First-principles data

Within HSE06 hybrid DFT, Y2Ti2O5S2 (I4/mmm) is found to have a calculated E_gap of 1.96 eV. Experiment gives it a band gap of 1.9 eV.
Ti3O5 (trititanium pentaoxide) (Cmcm, No. 63) was studied in r2SCAN+U, where its bulk modulus B_0 equals 186 GPa.